1. ordered CdS₀.₄Se₀.₆ (R3m), +1% biaxial strain in the (0001) plane: PET-OMat-S (machine-learned potential) (remark: without LO-TO splitting) highest-frequency Γ mode without LO–TO splitting 270 cm⁻¹
2. SrCaLa₂Au (P4/mmm): HSE06 formation energy -0.20 eV per atom
3. NaBC (P63/mmc), -3% biaxial strain in the (0001) plane: r2SCANh computed electronic band gap 1.52 eV
4. TaMn₄Os (F4̄3m): r2SCAN+rVV10 volume per atom 12.1 Å^3/atom